Simulation summary

Task: estimate the RPBE//r2SCAN+rVV10 result for the removal of one surface atom as YCl3(g) on hydroxylated bixbyite Y2O3 (111) slab, 3.1 bridging OH per nm², 2.1 OH per nm² replaced by Cl (surface area of 1.94 nm² per cell) (remark: not checked against measurements; an upper bound).
Answer: E_rem, lowest value among the sites found, any ligands sourced from the surface 9.10 eV

Task: estimate the rev-vdW-DF2 result for AlH(CH3)2* dissociation to AlH(CH3)* and CH3* on Al–Ni-terminated NiAl(110) with an adlayer of 12.8 Al atoms nm⁻² (in-plane cell area 0.94 nm²) (remark: this method missed its lab check on clean surfaces' barriers; an adsorbed state may be short-lived; the surface itself rearranges).
Answer: activation energy of the reverse reaction from the separately adsorbed products 0.23 eV

Task: estimate the LAK on r2SCAN geometries result for an O atom (bonded to 2 Ga and 1 Zn; 3.57 Å from the defect) at an O vacancy (charge +2; the missing O was bonded to 1 In and 2 Zn; nearest metals Zn at 1.9 Å, Zn at 2.3 Å, In at 2.4 Å, Zn at 3.3 Å and In at 3.3 Å) in amorphous InGaZnO4 (cooled at 270 K/ps) (remark: such values missed their lab check; a learned potential made the glass).
Answer: nuclear quadrupole coupling constant C_Q of ¹⁷O 4.30 MHz

Task: estimate the r2SCAN+rVV10 result for the reaction Si-C + NH3 → Si-NH2 + H-C of one molecule with one Si-C bond in H-free a-SiO_xC_y with 9 at.% C (cell composition Si42C10O64) (at one 1.96 Å bond picked for a low product, with the attacked Si bonded to 3 O and 1 C, and the leaving C to 4 Si at angles of 105°, 106° and 127° to the bond, with the molecule beside it, before it reacts) (remark: the glass is a bond-switching model; other bonds change too).
Answer: interatomic distance from the attacked Si center to the leaving-group C 1.92 Å, distance of the molecule's nitrogen atom from the attacked silicon atom 3.05 Å, N(molecule)–H(transferred) distance 1.02 Å and distance between the leaving C and the transferred H 5.89 Å